Simulation summary

Calculations on monoclinic KLi3Th2Se6 (C2/m) with HSE06 hybrid DFT yield a computed smallest valence-to-conduction band separation at the same k-point of 2.57 eV, a computed band-gap energy (incl. SOC) of 2.45 eV and a computed spin-orbit-corrected direct band-gap energy of 2.53 eV.